Calculated properties

tetragonal NbMn4P2 [#136], (100)-oriented surface, 13.4 Å film by PBEsol (remark: doubtful) => net moment 0.3 μB/atom